DFT results

According to r²SCAN, HfNi2Pt in P4/mmm has a computed band gap of 0.00 eV. At the HSE level, LaYTiO5 in No. 62 shows a computed band gap of 5.24 eV. At the HSE level, Lu2Te3 in No. 12 shows a computed band gap of 1.28 eV. According to HSE, NaH in Fm-3m has a computed band gap of 4.90 eV.